We ran LDA on tetragonal (P42/nmc) ZrO2 with Al on 6.25% of the cation sites and compensating vacancies on 1.56% of the O sites (clamped to the polar phase's (111) plane at +2% biaxial strain, in its own lowest orientation, one quasi-random Zr30Al2O63 cell) (remark: not checked against measurements; the tetragonal cell is distorted, and is tetragonal only on average) and found that its theoretical energy gap (counting any defect levels) is 3.88 eV.
When α-PbO2-type TiO2 with 2 Ca for Ti and 2 O vacancies in 8 formula units (minimum-energy configuration among those examined, symmetry P1, at zero applied stress) is calculated with HSE06 on r2SCAN+rVV10 geometries (remark: not checked against measurements; the α-PbO2-type cell is probably only metastable; the α-PbO2-type cell is partly reconstructed; the α-PbO2-type cell's phonons weren't tested), the theoretical energy gap is 4.46 eV.
When polar orthorhombic (Pca21) Hf0.5Zr0.5O2 with Y on 6.25% of the cation sites, Ga on 6.25% of the cation sites and compensating vacancies on 3.12% of the O sites (stress-free, one quasi-random Hf14Zr14Y2Ga2O62 cell) is calculated with PBEsol (remark: not checked against measurements), the theoretical energy gap (counting any defect levels) is 3.56 eV.
When rs-Al<sub>0.75</sub>Sc<sub>0.25</sub>N with 33.3 cation% Ga (stress-free, Al<sub>20</sub>Ga<sub>16</sub>Sc<sub>12</sub>N<sub>48</sub> SQS supercell, one configuration) is calculated with HSE06 on r2SCAN+rVV10 geometries (remark: this method missed its lab check), the theoretical energy gap (counting any defect levels) is 3.31 eV.
We ran HSE06 on r2SCAN+rVV10 geometries on Ca-substituted m-phase HfO<sub>2</sub> (P21/c) with a Ca cation fraction of 3.12% and a compensating O-vacancy fraction of 1.56% (stress-free, Hf<sub>31</sub>CaO<sub>63</sub> SQS supercell, one configuration) (remark: not checked against measurements) and found that its theoretical energy gap (counting any defect levels) is 5.40 eV.
When tetragonal (P42/nmc) HfO<sub>2</sub> with uncompensated O vacancies on 3.12% of the O sites (in its most stable orientation for a coherent match to the (111) plane of the polar polymorph under -2% biaxial strain, Hf<sub>32</sub>O<sub>62</sub> supercell) is calculated with HSE06 on r2SCAN+rVV10 geometries (remark: not checked against measurements; the tetragonal cell is distorted, and is tetragonal only on average), the theoretical energy gap (counting any defect levels) is 2.10 eV.
When polar o-Hf<sub>0.5</sub>Zr<sub>0.5</sub>O<sub>2</sub> with 6.25% of the cations replaced by Gd and 1.56% of the O sites left vacant as compensation ((001) layer biaxially strained by 0%, one Hf<sub>15</sub>Zr<sub>15</sub>Gd<sub>2</sub>O<sub>63</sub> quasirandom cell, no configurational averaging) is calculated with LDA (remark: not checked against measurements; 4f levels left out), the theoretical energy gap (counting any defect levels) is 3.33 eV.
When polar orthorhombic Hf<sub>0.5</sub>Zr<sub>0.5</sub>O<sub>2</sub> (space group Pca2_1) with 12.5% of the cations replaced by Sc and 12.5% by Nb (cell relaxed to zero stress, single Hf<sub>12</sub>Zr<sub>12</sub>Sc<sub>4</sub>Nb<sub>4</sub>O<sub>64</sub> SQS, all units switched together via the tetragonal structure) is calculated with HSE06 on r2SCAN+rVV10 geometries, the theoretical energy gap (at the transition state) is 4.78 eV.
We ran LDA on GaN in the B4 (wurtzite) structure (relaxed lattice, no epitaxial constraint) (remark: the same calculation in HSE06 missed its lab check) and found that its theoretical energy gap is 2.13 eV.
We ran DD-PBE0 on r2SCAN+rVV10 geometries on a NaCl-type SrO–BaO superlattice with (110) orientation (3 and 1 cation planes in turn, stress-free, space group Pmmm) (remark: not checked against measurements) and found that its theoretical energy gap is 4.74 eV.
When rock salt GaN with Lu on 50% of the cation sites (stress-free, one quasi-random Ga24Lu24N48 cell) is calculated with HSE06 on r2SCAN+rVV10 geometries (remark: this method missed its lab check), the theoretical energy gap (counting any defect levels) is 2.44 eV.
When perovskite SrTiO<sub>3</sub> with 1 N_O and 1 F_O substitutions in 4 formula units (most stable configuration found, stress-free, Pm symmetry) is calculated with LDA (remark: not checked against measurements; functionals give different space groups), the theoretical energy gap is 1.51 eV.